HSE06@PBE predicts that Cs2Te3 (Cmc21) (+0.75% shear strain between [100] and [010]) has a computed band gap of 1.1 eV.
DFT (PBEsol) predicts that CsCl-type RuAl (remark: without LO-TO splitting) has a highest Γ-point phonon frequency of 322 cm⁻¹.
DFT (PBEsol) gives hexagonal TiSiC2 (P6_3mc, #186) a G_VRH of 71.75 GPa, a Young's modulus (Voigt–Reuss–Hill average) of 191.0 GPa, a C11 of 342.1 GPa, a C12 of 119.2 GPa and a C13 of 101.6 GPa.
PET-OMAD-S (machine-learned potential) gives monoclinic Hf3CN2 (C2/m, #12) (44% unlike-species pairs, C2/m ordering) a cell volume per atom of 12 A^3/atom.